| formula | space group | functional | result |
|---|---|---|---|
| ScZr2NiAu2Al3 | Amm2 | r²SCAN | number of electrons in occupied 5d states per Au atom 9.5; barycentre of the filled part of the Au 5d band referenced to the Fermi energy -5.62 eV; number of electrons in occupied 3p states per Al atom 2.5; barycentre of the filled part of the Al 3p band referenced to the Fermi energy -3.12 eV |
| Sc2Pd5In | Pbam | r²SCAN | number of electrons in occupied 3d states per Sc atom 1.7; barycentre of the filled part of the Sc 3d band referenced to the Fermi energy -3.42 eV; number of electrons in occupied 4d states per Pd atom 9.3; barycentre of the filled part of the Pd 4d band referenced to the Fermi energy -3.78 eV; number of electrons in occupied 5s states per In atom 1.1; barycentre of the filled part of the In 5s band referenced to the Fermi energy -6.88 eV |
| PdAu2 | I4/mmm | r²SCAN | number of electrons in occupied 4d states per Pd atom 9.4; barycentre of the filled part of the Pd 4d band referenced to the Fermi energy -2.09 eV; number of electrons in occupied 5d states per Au atom 9.7; barycentre of the filled part of the Au 5d band referenced to the Fermi energy -4.06 eV |
| MgScHf2N4 | Imma | r²SCAN | number of electrons in occupied 3d states per Sc atom 1.5; barycentre of the filled part of the Sc 3d band referenced to the Fermi energy -4.20 eV; number of electrons in occupied 5d states per Hf atom 2.2; barycentre of the filled part of the Hf 5d band referenced to the Fermi energy -5.06 eV; number of electrons in occupied 2p states per N atom 4.3; barycentre of the filled part of the N 2p band referenced to the Fermi energy -4.77 eV |
| Ca2TaWO6 | P2_1/c | r²SCAN+U | number of electrons in occupied 5d states per Ta atom 2.4; Ta 5d-band center vs. VBM (occupied states) -5.78 eV; number of electrons in occupied 5d states per W atom 4.0; W 5d-band center vs. VBM (occupied states) -3.04 eV; number of electrons in occupied 2p states per O atom 5.1; O 2p-band center vs. VBM (occupied states) -4.43 eV |
| Sr3AlGe3 | C2/m | r²SCAN | number of electrons in occupied 3p states per Al atom 2.2; barycentre of the filled part of the Al 3p band referenced to the Fermi energy -3.86 eV; number of electrons in occupied 4s states per Ge atom 1.5; barycentre of the filled part of the Ge 4s band referenced to the Fermi energy -8.43 eV; number of electrons in occupied 4p states per Ge atom 3.6; barycentre of the filled part of the Ge 4p band referenced to the Fermi energy -2.33 eV |
| LaMnCoP2 | I-4m2 | r²SCAN | number of electrons in occupied 5d states per La atom 2.2; number of electrons in occupied 4f states per La atom 0.2; barycentre of the filled part of the La 4f band referenced to the Fermi energy -2.01 eV; number of electrons in occupied 3d states per Mn atom 5.8; barycentre of the filled part of the Mn 3d band referenced to the Fermi energy -2.74 eV; number of electrons in occupied 3d states per Co atom 7.9 |
| Ca2Ti7O16 | R-3 | r²SCAN | number of electrons in occupied 3d states per Ti atom 1.9; Ti 3d-band center vs. VBM (occupied states) -3.24 eV; number of electrons in occupied 2p states per O atom 4.9; O 2p-band center vs. VBM (occupied states) -2.46 eV |
| Ta2FeNiSn2 | I-42d | r²SCAN | number of electrons in occupied 5s states per Sn atom 1.3; Sn 5s-band center vs. VBM (occupied states) -8.03 eV; number of electrons in occupied 5p states per Sn atom 3.1; Sn 5p-band center vs. VBM (occupied states) -3.04 eV |
| Ba2In2Sn3 | C2/m | r²SCAN | number of electrons in occupied 5p states per Ba atom 6.0; barycentre of the filled part of the Ba 5p band referenced to the Fermi energy -14.13 eV; number of electrons in occupied 5s states per In atom 1.4; barycentre of the filled part of the In 5s band referenced to the Fermi energy -5.20 eV; number of electrons in occupied 5p states per In atom 2.2; barycentre of the filled part of the In 5p band referenced to the Fermi energy -2.84 eV |
| Zr2GaP | Cmcm | r²SCAN | number of electrons in occupied 4d states per Zr atom 3.1; barycentre of the filled part of the Zr 4d band referenced to the Fermi energy -2.67 eV; number of electrons in occupied 4s states per Ga atom 1.1; barycentre of the filled part of the Ga 4s band referenced to the Fermi energy -6.83 eV; number of electrons in occupied 4p states per Ga atom 2.4; barycentre of the filled part of the Ga 4p band referenced to the Fermi energy -2.63 eV |
| CaZnAs2 | P4/nmm | r²SCAN | number of electrons in occupied 3d states per Zn atom 10; barycentre of the filled part of the Zn 3d band referenced to the Fermi energy -8.01 eV; number of electrons in occupied 4s states per As atom 1.8; barycentre of the filled part of the As 4s band referenced to the Fermi energy -10.86 eV; number of electrons in occupied 4p states per As atom 4.2; barycentre of the filled part of the As 4p band referenced to the Fermi energy -2.93 eV |
| TiNb3Sn2B2 | P3m1 | r²SCAN | number of electrons in occupied 3d states per Ti atom 2.8; barycentre of the filled part of the Ti 3d band referenced to the Fermi energy -2.03 eV; number of electrons in occupied 4d states per Nb atom 4.2; barycentre of the filled part of the Nb 4d band referenced to the Fermi energy -2.76 eV; number of electrons in occupied 5s states per Sn atom 1.4; barycentre of the filled part of the Sn 5s band referenced to the Fermi energy -7.79 eV |
| Mg2NbB6 | P6/mmm | r²SCAN | number of electrons in occupied 4d states per Nb atom 4.1; barycentre of the filled part of the Nb 4d band referenced to the Fermi energy -3.61 eV; number of electrons in occupied 2p states per B atom 2.8; barycentre of the filled part of the B 2p band referenced to the Fermi energy -4.45 eV |
| Ca3Pt2Ge2 | Pbcm | r²SCAN | number of electrons in occupied 5d states per Pt atom 9.2; barycentre of the filled part of the Pt 5d band referenced to the Fermi energy -3.71 eV; number of electrons in occupied 4s states per Ge atom 1.6; barycentre of the filled part of the Ge 4s band referenced to the Fermi energy -8.83 eV; number of electrons in occupied 4p states per Ge atom 3.7; barycentre of the filled part of the Ge 4p band referenced to the Fermi energy -2.75 eV |
| CsTlGeI4 | I4mm | r²SCAN+rVV10 | number of electrons in occupied 5p states per Cs atom 6.0; Cs 5p-band center vs. VBM (occupied states) -8.36 eV; number of electrons in occupied 6s states per Tl atom 2.0; Tl 6s-band center vs. VBM (occupied states) -5.28 eV; number of electrons in occupied 6p states per Tl atom 0.8; number of electrons in occupied 4s states per Ge atom 1.9 |
| antiperovskite Mn3PtN | Pm-3m | r²SCAN | number of electrons in occupied 3d states per Mn atom 5.4; barycentre of the filled part of the Mn 3d band referenced to the Fermi energy -3.44 eV; number of electrons in occupied 5d states per Pt atom 9.2; barycentre of the filled part of the Pt 5d band referenced to the Fermi energy -3.49 eV; number of electrons in occupied 2p states per N atom 4.4; barycentre of the filled part of the N 2p band referenced to the Fermi energy -6.21 eV |
| Zn2SnSiAs4 | I-4 | r²SCAN | number of electrons in occupied 4s states per As atom 1.7; As 4s-band center vs. VBM (occupied states) -10.94 eV; number of electrons in occupied 4p states per As atom 4.0; As 4p-band center vs. VBM (occupied states) -2.93 eV |
| NpMn2Si2 | I4/mmm | r²SCAN | number of electrons in occupied 6d states per Np atom 2.7; barycentre of the filled part of the Np 6d band referenced to the Fermi energy -2.92 eV; number of electrons in occupied 5f states per Np atom 4.1; barycentre of the filled part of the Np 5f band referenced to the Fermi energy -0.89 eV; number of electrons in occupied 3d states per Mn atom 5.7; barycentre of the filled part of the Mn 3d band referenced to the Fermi energy -2.78 eV |
| AgCoIrF6 | P-31c | r²SCAN+U | number of electrons in occupied 2p states per F atom 5.6; F 2p-band center vs. VBM (occupied states) -5.44 eV |
| tantalum(IV) selenide (TaSe2) | Fmm2 | r²SCAN+rVV10 | number of electrons in occupied 5d states per Ta atom 3.9; number of electrons in occupied 4p states per Se atom 4.3; Se 4p-band center vs. VBM (occupied states) -3.00 eV |
| Ba4GdTc3O12 | C2/m | r²SCAN | number of electrons in occupied 4d states per Tc atom 4.7; barycentre of the filled part of the Tc 4d band referenced to the Fermi energy -4.02 eV; number of electrons in occupied 2p states per O atom 5.0; barycentre of the filled part of the O 2p band referenced to the Fermi energy -3.67 eV |
| Ce5Y3N8 | R-3m | r²SCAN | number of electrons in occupied 2p states per N atom 4.0; barycentre of the filled part of the N 2p band referenced to the Fermi energy -2.96 eV |
| K4Na2BiSb | P-6m2 | r²SCAN+rVV10 | number of electrons in occupied 3p states per K atom 6.0; K 3p-band center vs. VBM (occupied states) -14.83 eV; number of electrons in occupied 6s states per Bi atom 1.8; Bi 6s-band center vs. VBM (occupied states) -9.19 eV; number of electrons in occupied 6p states per Bi atom 4.7; Bi 6p-band center vs. VBM (occupied states) -0.58 eV |